DFT results

| compound | symmetry | system | method | remark | result | expt. |
|---|---|---|---|---|---|---|
| Sr2Y2S5 | P21/m | - | r²SCAN | - | magnetic moment 0.0 μB/atom | - |
| LiMoO3 | Cc | - | r2SCAN+U | the magnetic order is undecided | magnetic moment 0.0 μB/atom | - |
| RuSi2O7 | P2 | - | r2SCAN+rVV10 | - | magnetic moment 0.0 μB/atom | - |
| Cu4(SO4)Te | P213 | - | r2SCAN+rVV10 | - | volume 14 Å³/atom | - |
| Cd6TcO8 | Fm-3m | - | r²SCAN | - | bulk modulus 132 GPa | - |
| W2CuSn | P3 | - | r²SCAN | - | formation energy 0.1 eV/atom | - |
| CsNdCdTe3 | Cmcm | (041) surface | r2SCAN+rVV10 | - | surface energy 0.4 J/m2 | - |
| SnMoO5 | P21/c | - | r2SCAN+rVV10 | - | formation energy -2.0 eV/atom | - |
| SrFeO(BO3) | Pnma | - | HSE06 | - | mean altermagnetic splitting in HSE06 0.027 eV | - |
| CoBe2H5 | I4 | - | r²SCAN | - | magnetic moment 0.0 μB/atom | - |
| CoSn2O2F3 | P21/c | - | r2SCAN+U+rVV10 | - | magnetic moment 0.0 μB/atom | - |
| ScSb3S6 | P21/m | - | r2SCAN+rVV10 | - | calculated least direct gap 1.38 eV | - |
| TiO2 | C2/c | (20-1) surface | r²SCAN | - | surface energy 0.8 J/m2 | TiO2 (rutile, P42/mnm): mean surface energy 2.2 J/m² (calorimetry) |
| PdSiS3 | C2/m | - | rev-vdW-DF2 | - | volume 21 Å³/atom | - |
| PbBeF6 | P-1 | - | r²SCAN | - | volume 13 Å³/atom | - |
| Mg8GeSi3O16 | Cm | - | r²SCAN | - | volume 10 Å³/atom | - |
| WFe4SiB2 | I4/mcm | - | r²SCAN | - | volume 11 Å³/atom | - |
| CoPtGa2O6 | Pbcn | - | r2SCAN+U | - | density 7.66 g/cm³; energy above competing phases 27 meV/atom | - |
| Li4MgMnN4 | Pmmn | - | r2SCANh | - | calculated least direct gap 1.08 eV; density 2.69 g/cm³; energy above competing phases 102 meV/atom | - |
| Y2Ge2VN5 | P-421m | no spin | r²SCAN | - | calculated least direct gap 1.88 eV | - |
| BiNb2O7 | P21/c | - | r2SCAN+rVV10 | - | density 6.28 g/cm³; energy above competing phases 42 meV/atom; cohesive energy 6.00 eV/atom | - |
| InSn3Sb | C2/m | (71-2) surface | r2SCAN+rVV10 | - | surface energy 0.7 J/m2 | - |
| boron carbide (B4C) | Cmc21 | - | r²SCAN | - | magnetic moment 0.0 μB/atom | - |
| BaWO3 | Pm-3m | - | r²SCAN | - | bulk modulus 196 GPa | - |
| AlTiSe3 | P21/m | - | r2SCAN+rVV10 | - | volume 22 Å³/atom | - |
| Ca3NbO5 | C2/m | - | HSE06 | - | calculated band gap 1.3 eV | - |
| Co2NbSn | I4/mmm | - | PBEsol | - | formation energy -0.2 eV/atom | - |
| SrCuIn5 | P4/nmm | - | r²SCAN | - | magnetic moment 0.0 μB/atom | - |
| Mn4CoAu | P42/mmc | - | r²SCAN | - | formation energy -0.2 eV/atom | - |
| CdFe4V2O12 | P63/mmc | - | r2SCAN+U | - | largest atomic moment 3.79 μB; magnetisation 0.00 T; lead of parallel spins over the best other order -228 meV per magnetic atom | - |
| LiMn2Si | Fm-3m | - | r²SCAN | - | shear modulus 60 GPa; Young's modulus 141 GPa | - |
| nitrogen dioxide (NO2) | Pnma | (201) surface | r2SCAN+rVV10 | - | surface energy 0.1 J/m2 | - |